Computed values

Crystal & System & Method & TS distance between the Sb and As atoms that become bonded [angstrom] & TS distance between the C and Ga atoms that become bonded [angstrom] & R(Sb-C) in the transition-state geometry, bond broken [angstrom] & Lower bound on the imaginary frequency of the transition state [cm-1] \\
\hline
bare GaAs(110) & reaction Sb(CH3)3(g) → Sb(CH3)2* + CH3* (dissociative adsorption; Sb(CH3)2 goes to the As atom and CH3 to the Ga atom) at two top atoms that face each other across a trough (bare Ga and bare As), 1.35 nm² slab cell & r2SCAN+rVV10 & 3.13 & 2.12 & 2.70 & 107 \\